Calculated properties

r²SCAN gives Nb2CuSi2 (space group Immm) a theoretical energy gap of 0.0 eV.
G0W0 with spin-orbit coupling predicts that trigonal CsLuNb2O8Rb2 (space group P-3m1) has a theoretical energy gap of 6.9 eV.
HSE06 gives rhombohedral N2NaPa (space group R-3m) a theoretical energy gap of 3.5 eV.
G0W0 with spin-orbit coupling gives A-type Y2O3 (space group P-3m1) a theoretical energy gap of 6.3 eV. When Y2O3 (Ia-3) is measured, the band gap is 5.6 eV (approximate).
HSE06 predicts that thortveitite-type indium germanate (space group C2/m) has a theoretical energy gap of 3.9 eV. When it is measured, the band gap is 4.43 eV.
GW (G0W0 from r2SCAN) gives tetragonal silica (space group I-42d) a theoretical energy gap of 9.8 eV. When SiO2 (amorphous, fused silica) is measured, the band gap is 8.9 eV.
r2SCAN+rVV10 predicts that monoclinic Cd3InNS3 (space group Cm) has a theoretical energy gap of 0.9 eV.